SiCl4 adsorbed on hydroxylated monoclinic ZrO2(-111) with 4.5 × 10¹⁴ bridging OH per cm², coverage 0.75 per nm², intact by r²SCAN+rVV10 (remark: partly dissociated, with a bond stretched by over 18%; a bond of the surface opens) => shortest bond length between an Cl atom of the adsorbate and an Zr atom of the surface 2.67 Å, shortest bond length between an Si atom of the adsorbate and an O atom of the surface 1.75 Å, minimum H-bond length, surface O-H···Cl (H···acceptor distance) 2.05 Å, largest adsorption-induced change in Si-Cl bond length 0.449 Å